DFT results

Compound & System & Theory & Remark & Mean bond length of OH bound to 3 cations (at the face with the higher vacuum level) [Å] & Mean Bader charge of OH bound to 3 cations (at the face with the higher vacuum level) [e] & Mean bond length of H2O bound to 1 cation (at the face with the higher vacuum level) [Å] & Mean Bader charge of H2O bound to 1 cation (at the face with the higher vacuum level) [e] \\
\hline
vacuum-separated Hf₀.₅Zr₀.₅O₂ (100) slab containing 8 cation planes and constructed from the tetragonal structure (space group P42/nmc) & indexed on a 3.6 × 3.6 × 5.2 Å cell, Hf and Zr in alternate planes, with 3 HF taken up on each face per 37 Å² cell & r2SCAN+rVV10 & not checked against measurements; it may have no barrier to the lower form; sensitive to the arrangement of H; only metastable & 2.29 & -0.68 & 2.31 & 0.05 \\